Computed values

C6H16F2N4O2 [P1, No. 1] | r²SCAN+rVV10 | elastic stiffness C11 36.6 GPa | elastic stiffness C12 16.9 GPa | elastic stiffness C13 11.6 GPa | elastic stiffness C22 27.4 GPa | elastic stiffness C23 17.8 GPa | elastic stiffness C33 64.0 GPa
Zn5Cu2Sr [Immm, No. 71] | r2SCAN | elastic shear modulus 25.1 GPa | E 66.6 GPa | negative ratio of transverse to axial strain 0.33 | density 6.51 g/cm^3 | bulk modulus (K) 64.0 GPa | universal anisotropic index 0.49
C16H28Cl2Pt [P-1, No. 2] | r²SCAN+rVV10 shifted to the HSE06 gap | energy at which direct absorption first reaches 1 per micrometre 3.96 eV | theoretical absorption onset energy minus bandgap 0.03 eV | energy at which direct absorption first reaches 10 per micrometre 4.81 eV | α_direct at λ = 589 nm 0.00 per μm | ideal solar cell efficiency for a 0.5 μm thick absorber with direct absorption only 0.0 %
Ag2Mg3Ba3 [Pnma, No. 62] | r2SCAN | mean atoms-in-molecules (AIM) basin volume for Ba 34.6 Å^3 | mean atoms-in-molecules (AIM) basin volume for Mg 24.8 Å^3 | mean atoms-in-molecules (AIM) basin volume for Ag 47.3 Å^3
BaMgBr4 [I41/a] | r²SCAN+rVV10 | basal-plane hole effective mass 2.2 m₀ | effective mass of holes in the c direction 42 m₀
ordered W0.75Mo0.25SeS [P-6m2, No. 187] | r²SCAN+rVV10 | energy separation between the two highest valence bands 0.07 eV
Co2MnP2O8 [P21/c, No. 14] | r²SCAN+U | atomic volume 12.8 Å³ per atom
h-BN [P63/mmc] | r²SCAN+rVV10 | boron 2p occupation number per atom 1.3 | mean energy of the filled boron 2p states measured from the valence band edge -4.24 eV | nitrogen 2p occupation number per atom 4.2 | mean energy of the filled nitrogen 2p states measured from the valence band edge -4.20 eV
CsGaSe3 [P21/c] | r²SCAN+rVV10 | cesium 5p occupation number per atom 6.0 | mean energy of the filled cesium 5p states measured from the valence band edge -8.15 eV | gallium 4s occupation number per atom 1.0 | mean energy of the filled gallium 4s states measured from the valence band edge -6.99 eV | gallium 4p occupation number per atom 1.8 | selenium 4p occupation number per atom 4.5
Tl3Th [Pm-3m, No. 221] | r2SCAN | plasma energy 6.55 eV | Fermi-surface rms average of v_F 8.84 ×10⁵ m/s | bulk resistivity × electron mean free path 11.0 ×10⁻¹⁶ Ω m²
Ga2I3 [P21/c, No. 14] | r²SCAN+rVV10 | bulk-to-shear modulus ratio 1.81 | longitudinal elastic wave velocity (v_l) 2.15 km/s | shear wave velocity 1.21 km/s | average sound velocity 1.35 km/s | Debye temperature 121 K | minimum lattice thermal conductivity 0.23 W/(m·K)
ReTlOBr4 [C2/m, No. 12] | r²SCAN+rVV10 | DOS at the Fermi level (SOC included) 0.09 per eV per atom